- orthorhombic erbium iron silicide Er3Fe2Si3(010) slab (#63), NM calculation: DFT (PBEsol) workfunction 2.9 eV
- PrMn2Si2 (I4/mmm): r2SCAN meta-GGA modulus of rigidity 69 GPa, Young's modulus 164 GPa